Calculated properties

## CdCl6Cs2Tc (Fm-3m, #225)
r2SCAN meta-GGA results
ρ: 3.89 g cm⁻³
crystal binding energy relative to isolated atoms: 3.19 eV atom⁻¹

## CoMgRh2 (Fm-3m, #225)
DFT (PBE) results
ρ: 8.59 g cm⁻³
signed distance to the hull of all other phases (positive above): 119 meV/atom
crystal binding energy relative to isolated atoms: 4.61 eV atom⁻¹
D(E_F): 1.35 per eV per atom

## AgF3K (Pnma, #62)
DFT (PBE) results
ρ: 4.00 g cm⁻³
signed distance to the hull of all other phases (positive above): -32 meV/atom
crystal binding energy relative to isolated atoms: 3.23 eV atom⁻¹
D(E_F): 0.27 per eV per atom

## IIrTh (P4/nmm, #129)
r2SCAN meta-GGA results
ρ: 9.97 g cm⁻³
signed distance to the hull of all other phases (positive above): 72 meV/atom
crystal binding energy relative to isolated atoms: 5.88 eV atom⁻¹
D(E_F): 0.45 per eV per atom

## Rb2PaTaSe6 (P63mc), no spin
r2SCAN+rVV10 results
ρ: 5.67 g cm⁻³
crystal binding energy relative to isolated atoms: 4.59 eV atom⁻¹

## Os4PrSi2 (P42/mnm, #136)
DFT (PBE) results
ρ: 13.98 g cm⁻³
signed distance to the hull of all other phases (positive above): 63 meV/atom
D(E_F): 0.64 per eV per atom

## CoNiZr4 (I422, #97)
r2SCAN meta-GGA results
ρ: 7.28 g cm⁻³
signed distance to the hull of all other phases (positive above): 32 meV/atom
crystal binding energy relative to isolated atoms: 5.58 eV atom⁻¹
D(E_F): 1.03 per eV per atom

## Bi2Br2O4Pb (C2/c, #15)
r2SCAN+rVV10 results
ρ: 8.34 g cm⁻³
signed distance to the hull of all other phases (positive above): 121 meV/atom
crystal binding energy relative to isolated atoms: 3.59 eV atom⁻¹

## Ba3Dy4O9 (R32)
r2SCAN meta-GGA results
ρ: 7.35 g cm⁻³
signed distance to the hull of all other phases (positive above): 21 meV/atom

## C5TiW4 (R3m, #160)
r2SCAN meta-GGA results
ρ: 13.67 g cm⁻³
signed distance to the hull of all other phases (positive above): 45 meV/atom
crystal binding energy relative to isolated atoms: 7.77 eV atom⁻¹
D(E_F): 0.20 per eV per atom

## PRuTa (F-43m, #216)
r2SCAN meta-GGA results
ρ: 10.55 g cm⁻³
signed distance to the hull of all other phases (positive above): 223 meV/atom
crystal binding energy relative to isolated atoms: 6.50 eV atom⁻¹

## AuInLu (P-62m, #189)
r2SCAN meta-GGA results
ρ: 12.37 g cm⁻³
signed distance to the hull of all other phases (positive above): -59 meV/atom
crystal binding energy relative to isolated atoms: 4.18 eV atom⁻¹
D(E_F): 0.30 per eV per atom